Computed values

A surface Ru atom (bonded to O and 9 Ru, and to Mo of the adsorbate; 1.2 Å below the adsorbate-free surface's top heavy atom; one of 3 alike) beside reacted MoCl5 (split into Cl4Mo (on Ru) and Cl (on Ru)) on Ru(0001)-p(2×2)-O (θ = 1/4, hcp sites) (coverage = 0.99/nm2) was studied in r2SCAN ΔSCF on r2SCAN+rVV10 geometries (remark: its lab check passed, but had no case like this; other products may be lower), where its Ru 3d5/2 BE (vs. EF, one-point calibration to experiment) equals 280.12 eV, its Ru 3d5/2 BE shift from the substrate signal equals 0.12 eV, its initial-state contribution to the Ru 3d5/2 core-level shift relative to the substrate peak equals 0.09 eV and its Ru 3d5/2 XPS shift due to final-state effects, measured from the substrate's own peak equals 0.03 eV.